Computed values

According to DFT-PBE, a two-dimensional (2D) nanosheet of BiScSb2Se2Te4 has a mean electron mass of 0.17 m_e.

At the PBE+D3(BJ) level, a two-dimensional (2D) nanosheet of tetradymite-type Sb2SeTe2 (1-layer) shows a mean electron mass of 0.10 m_e.